methylated amorphous SiO₂ as a model for SiOCH, with 2.8 Si–CH₃ nm⁻² and 1.4 OH nm⁻², reaction PhCOOH → C7H5O2* + H* (by O-H scission, opening one of the surface's Si-O bonds; PhCOOH = benzoic acid), 1.45 nm² cell by r2SCAN+rVV10 (remark: one patch of a glass that a learned potential made; the slab may have a lower form) => net Bader charge of the reacting Si atom at the TS 3.21 e, net Bader charge of the reacting H atom at the TS 0.65 e
β-Si₃N₄(0001) with 6.0 × 10¹⁴ cm⁻² OH and 6.0 × 10¹⁴ cm⁻² NH, reaction aniline → NHPh* + H* (by N-H scission, opening one of the surface's Si-N bonds), 1.50 nm² cell by r2SCAN+rVV10 (remark: the slab has a lower form) => net Bader charge of the reacting Si atom at the TS 3.21 e, net Bader charge of the reacting H atom at the TS 0.51 e